Simulation summary

## H₂MnOCl₂ (Pnma)
DFT-PBEsol results
calculated widest gap near the Fermi level: 1.553 eV
calculated gap between filled and empty levels: 1.553 eV

## GaAl₅P₅As (Pm)
GW (G0W0@HSE06) results
calculated widest gap near the Fermi level: 2.350 eV
calculated gap between filled and empty levels: 2.350 eV